Simulation summary

Q: What does r2SCAN+SOC give for holes in BaIn2P2 (P21/m) (remark: The undoped crystal's own electrons and holes change the coefficient by 10 μV/K or more up to 10¹⁹ per cm³ at 900 K, and the second set's often at heavier doping and lower temperature too. Those values hang on the gap, and on giving electrons and holes the same relaxation time. r2SCAN usually makes a gap too narrow. HSE06 gives these bands a gap of 0.96 eV)?
A: The Seebeck coefficient at 300 K (doping 1e+18 per cm³) is 474 μV/K, the Seebeck coefficient at 300 K (doping 1e+19 per cm³) is 279 μV/K, the Seebeck coefficient at 300 K (doping 1e+20 per cm³) is 113 μV/K and the Seebeck coefficient at 300 K (doping 1e+21 per cm³) is 24 μV/K.

Task: estimate the HSE06+SOC result for electrons in Ba2WO3F4 (Cc).
Answer: Seebeck coefficient at 300 K (doping 1e+18 per cm³) -707 μV/K, Seebeck coefficient at 300 K (doping 1e+19 per cm³) -508 μV/K, Seebeck coefficient at 300 K (doping 1e+20 per cm³) -310 μV/K and Seebeck coefficient at 300 K (doping 1e+21 per cm³) -107 μV/K

Q: What does r2SCAN+SOC give for holes in InGaSnO5 (P2/m) (remark: The holes are so heavy that they may hop rather than move in bands, which the calculation assumes)?
A: The Seebeck coefficient at 300 K (doping 1e+18 per cm³) is 778 μV/K, the Seebeck coefficient at 300 K (doping 1e+19 per cm³) is 579 μV/K, the Seebeck coefficient at 300 K (doping 1e+20 per cm³) is 382 μV/K and the Seebeck coefficient at 300 K (doping 1e+21 per cm³) is 192 μV/K.

Q: What does r2SCAN+SOC give for p-type conduction in alpha-PbO?
A: The Seebeck coefficient at 300 K (doping 1e+18 per cm³) is 633 μV/K, the Seebeck coefficient at 300 K (doping 1e+19 per cm³) is 434 μV/K, the Seebeck coefficient at 300 K (doping 1e+20 per cm³) is 235 μV/K and the Seebeck coefficient at 300 K (doping 1e+21 per cm³) is 58 μV/K.

Task: estimate the r2SCAN+SOC result for p-type conduction in CuLa$_{2}$SbS$_{5}$ (Ima2, #46).
Answer: Seebeck coefficient at 300 K (doping 1e+18 per cm³) 685 μV/K, Seebeck coefficient at 300 K (doping 1e+19 per cm³) 487 μV/K, Seebeck coefficient at 300 K (doping 1e+20 per cm³) 296 μV/K and Seebeck coefficient at 300 K (doping 1e+21 per cm³) 130 μV/K

Task: estimate the r2SCAN+SOC result for p-type conduction in AlBiTeO$_{6}$ (P312, #149).
Answer: Seebeck coefficient at 300 K (doping 1e+18 per cm³) 498 μV/K, Seebeck coefficient at 300 K (doping 1e+19 per cm³) 302 μV/K, Seebeck coefficient at 300 K (doping 1e+20 per cm³) 129 μV/K and Seebeck coefficient at 300 K (doping 1e+21 per cm³) 56 μV/K

Task: estimate the HSE06+SOC result for electron carriers in AgYBaSe$_{3}$ (Cmcm, #63).
Answer: Seebeck coefficient at 300 K (doping 1e+18 per cm³) -444 μV/K, Seebeck coefficient at 300 K (doping 1e+19 per cm³) -251 μV/K, Seebeck coefficient at 300 K (doping 1e+20 per cm³) -92 μV/K and Seebeck coefficient at 300 K (doping 1e+21 per cm³) -24 μV/K

Task: estimate the HSE06+SOC result for p-type conduction in ZnBeSi$_{2}$P$_{4}$ (I-4, #82).
Answer: Seebeck coefficient at 300 K (doping 1e+18 per cm³) 547 μV/K, Seebeck coefficient at 300 K (doping 1e+19 per cm³) 352 μV/K, Seebeck coefficient at 300 K (doping 1e+20 per cm³) 176 μV/K and Seebeck coefficient at 300 K (doping 1e+21 per cm³) 53 μV/K

Q: What does r2SCAN+SOC give for holes in Ir6Sn5B2 (P-62m) (remark: The undoped crystal's own electrons and holes change the coefficient by 10 μV/K or more up to 10²¹ per cm³ at 300 K, up to 10²¹ at 600 K and up to 10²¹ at 900 K, and the second set's often at heavier doping and lower temperature too. Those values, of which some even have their sign reversed, hang on the overlap, and on giving electrons and holes the same relaxation time. r2SCAN can close a real gap. HSE06 gives these bands no gap)?
A: The Seebeck coefficient at 300 K (doping 1e+18 per cm³) is -4 μV/K, the Seebeck coefficient at 300 K (doping 1e+19 per cm³) is -4 μV/K, the Seebeck coefficient at 300 K (doping 1e+20 per cm³) is -4 μV/K and the Seebeck coefficient at 300 K (doping 1e+21 per cm³) is 7 μV/K.

Q: What does r2SCAN+SOC give for p-type conduction in GaInZnSe$_{2}$S$_{2}$ (P1, #1)?
A: The Seebeck coefficient at 300 K (doping 1e+18 per cm³) is 556 μV/K, the Seebeck coefficient at 300 K (doping 1e+19 per cm³) is 362 μV/K, the Seebeck coefficient at 300 K (doping 1e+20 per cm³) is 189 μV/K and the Seebeck coefficient at 300 K (doping 1e+21 per cm³) is 73 μV/K.

Q: What does r2SCAN+SOC give for p-type conduction in AlGaSe$_{3}$ (Cc, #9)?
A: The Seebeck coefficient at 300 K (doping 1e+18 per cm³) is 591 μV/K, the Seebeck coefficient at 300 K (doping 1e+19 per cm³) is 395 μV/K, the Seebeck coefficient at 300 K (doping 1e+20 per cm³) is 215 μV/K and the Seebeck coefficient at 300 K (doping 1e+21 per cm³) is 76 μV/K.

Task: estimate the r2SCAN+SOC result for electron carriers in CuLa$_{3}$GeS$_{7}$ (P6$_{3}$, #173).
Answer: Seebeck coefficient at 300 K (doping 1e+18 per cm³) -561 μV/K, Seebeck coefficient at 300 K (doping 1e+19 per cm³) -365 μV/K, Seebeck coefficient at 300 K (doping 1e+20 per cm³) -186 μV/K and Seebeck coefficient at 300 K (doping 1e+21 per cm³) -65 μV/K